Within SevenNet-l3i5 (machine-learned potential), Ag9InSnSb [P4mm, tetragonal] is found to have a formation energy of 0.00 eV per atom.
Sn4SSe7 [P3m1, trigonal] was studied in PBE+D3(BJ), where its formation energy equals -0.19 eV per atom.